{"compound": "aqueous half-reaction [CeF5(H2O)2]⁻ + e⁻ ⇌ [CeF5]²⁻ + 2 H2O", "method": "PBE0-D3(BJ)/SMD//B3LYP-D4 with no outer waters and a literature proton hydration energy", "remark": "the same calculation in ωB97M-V/SMD missed its lab check; the method's mean absolute error on like measurements is 0.38 V", "E⁰ vs. standard hydrogen electrode [V]": 0.20}